Computed values

| crystal | system | functional | remark | result |
|---|---|---|---|---|
| amorphous indium gallium zinc oxide with an atomic ratio of In:Ga:Zn = 4:2:3 | Ga atom (bonded to 4 O at 1.81 to 1.92 Å), defect-free, quenched sample 3 | HSE06 on r2SCAN geometries | such values missed their lab check; a learned potential made the glass | quadrupole coupling C_Q of ⁷¹Ga 17.1 MHz |
| amorphous InGaZnO4 | Ga atom (bonded to 5 O; 3.66 Å from the defect) at interstitial H (charge +1; as a hydroxyl; nearest metals Ga at 2.3 Å, Zn at 2.6 Å, In at 2.8 Å, In at 2.9 Å and In at 3.0 Å) | DFT (r2SCAN) | such values missed their lab check; a learned potential made the glass; includes a lasting rearrangement of the glass | quadrupole coupling C_Q of ⁷¹Ga 5.8 MHz; field-gradient asymmetry η 0.53 |
| amorphous indium gallium zinc oxide with an atomic ratio of In:Ga:Zn = 1:2:1 | Ga atom (bonded to 4 O; 3.76 Å from the defect) at an O vacancy (charge +2; the missing O was bonded to 2 Ga and 1 Zn; nearest metals Zn at 2.1 Å, Ga at 2.7 Å, Ga at 2.9 Å, Ga at 3.3 Å and Ga at 3.3 Å) | DFT (r2SCAN) | such values missed their lab check; a learned potential made the glass; includes a lasting rearrangement of the glass | quadrupole coupling C_Q of ⁷¹Ga -10.6 MHz; field-gradient asymmetry η 0.41 |
| amorphous Ga2O3 | Ga atom (bonded to 4 O; to 5 O without the defect; 2.65 Å from the defect) at interstitial H (charge +1; as a hydroxyl; nearest metals Ga at 2.4 Å, Ga at 2.6 Å, Ga at 2.6 Å, Ga at 3.1 Å and Ga at 3.4 Å) | DFT (r2SCAN) | such values missed their lab check; a learned potential made the glass; includes a lasting rearrangement of the glass | quadrupole coupling C_Q of ⁷¹Ga -18.1 MHz; field-gradient asymmetry η 0.82 |
| amorphous indium gallium zinc oxide with an atomic ratio of In:Ga:Zn = 3:1:2 | Ga atom (bonded to 4 O at 1.84 to 1.89 Å), defect-free, quenched sample 2 | HSE06 on r2SCAN geometries | such values missed their lab check; a learned potential made the glass | quadrupole coupling C_Q of ⁷¹Ga 28.4 MHz |
| amorphous indium gallium zinc oxide with an atomic ratio of In:Ga:Zn = 1:3:6 | Ga atom (bonded to 4 O; 3.72 Å from the defect) at an O vacancy holding two H (charge 0; as two H on metals; the missing O was bonded to 1 In, 1 Ga and 1 Zn; nearest metals Ga at 2.2 Å, Zn at 2.2 Å, In at 2.3 Å, Zn at 3.3 Å and Zn at 3.5 Å) | HSE06 on r2SCAN geometries | such values missed their lab check; a learned potential made the glass | quadrupole coupling C_Q of ⁷¹Ga -18.1 MHz |
| amorphous indium gallium zinc oxide with an atomic ratio of In:Ga:Zn = 1:4:1 | Ga atom (bonded to 5 O at 1.85 to 2.04 Å), defect-free, quenched sample 2 | LAK on r2SCAN geometries | such values missed their lab check; a learned potential made the glass | quadrupole coupling C_Q of ⁷¹Ga -8.9 MHz |
| amorphous indium gallium zinc oxide with an atomic ratio of In:Ga:Zn = 1:1:2 | Ga atom (neighbours O at 1.87, 1.90, 1.93, 1.97 and 2.18 Å; nearest metal In at 2.94 Å; 2.25 Å from the defect) at interstitial H (charge +1; as a hydroxyl; nearest metals Ga at 2.3 Å, Zn at 2.4 Å, Zn at 2.5 Å, Zn at 2.6 Å and In at 3.1 Å) | DFT (r2SCAN) | such values missed their lab check; a learned potential made the glass | quadrupole coupling C_Q of ⁷¹Ga 12.8 MHz; field-gradient asymmetry η 0.47 |
| indium gallium oxide (amorphous, 1 In per 5 Ga) | Ga atom (bonded to 5 O; 3.13 Å from the defect) at interstitial H (charge -1; as H on metal; nearest metals Ga at 1.5 Å, Ga at 2.8 Å, Ga at 3.1 Å, Ga at 3.3 Å and In at 3.4 Å) | LAK on r2SCAN geometries | such values missed their lab check; a learned potential made the glass; usually not the lowest form at this charge | quadrupole coupling C_Q of ⁷¹Ga 13.1 MHz |
| amorphous indium gallium zinc oxide with an atomic ratio of In:Ga:Zn = 2:2:1 | Ga atom (bonded to 4 O; 3.86 Å from the defect) at interstitial H (charge -1; as a hydroxyl; nearest metals Ga at 2.4 Å, In at 2.6 Å, In at 2.7 Å, In at 3.2 Å and In at 3.2 Å) | LAK on r2SCAN geometries | such values missed their lab check; a learned potential made the glass; metals trap two of the electrons, and in HSE06 such forms are almost never as stable as charge +1; includes a lasting rearrangement of the glass | quadrupole coupling C_Q of ⁷¹Ga -15.8 MHz |
| indium gallium oxide (amorphous, 1 In per 1 Ga) | Ga atom (bonded to 4 O; 3.60 Å from the defect) at an O vacancy holding one H (charge +1; as H on metal; the missing O was bonded to 2 In and 1 Ga; nearest metals Ga at 1.7 Å, In at 2.1 Å, In at 2.8 Å, Ga at 3.1 Å and Ga at 3.2 Å) | HSE06 on r2SCAN geometries | such values missed their lab check; a learned potential made the glass | quadrupole coupling C_Q of ⁷¹Ga -20.5 MHz |
| amorphous In-Ga-Zn oxide (In:Ga:Zn = 1:3:2) | Ga atom (neighbours O at 1.84, 1.86 and 1.91 Å; H at 1.60 Å; nearest metal Ga at 2.84 Å; 1.6 Å from the defect) at an O vacancy holding one H (charge +1; as H on metal; the missing O was bonded to 1 In and 3 Ga; nearest metals Ga at 1.6 Å, Ga at 2.3 Å, In at 2.4 Å, Ga at 2.5 Å and Ga at 3.1 Å) | DFT (r2SCAN) | such values missed their lab check; a learned potential made the glass | quadrupole coupling C_Q of ⁷¹Ga 17.9 MHz; field-gradient asymmetry η 0.58 |